DFT results

Q: What does ωB97M-V//ωB97X-D3(BJ) give for the gas-phase dissociation In(CH2tBu)Cl2⁻ → In(CH2tBu)Cl + Cl⁻ (remark: not checked against measurements)?
A: The dissociation energy at 0 K is 2.00 eV.

Q: What does HSE06 give for Pd5CdP (P4/mmm) (r2SCAN structure)?
A: The mean Fermi velocity is 8.03 ×10⁵ m/s.